First-principles data

formula & system & functional & remark & per-cell infrared absorption intensity for light polarized normal to the surface [km/mol] \\
\hline
hydroxylated monoclinic HfO2(-111), with 2.3 terminal OH and 2.3 bridging OH per nm² & band of the O-H stretch of hydrogen-bonded OH bonded to two Hf (the 3rd highest in wavenumber of 3 such; one mode per cell) at the reacting site after the step O-H* + TaCl5 → O-TaCl4* + HCl, 1.3 nm² cell & rev-vdW-DF2 & not checked against measurements; the product may have lower forms & 23 \\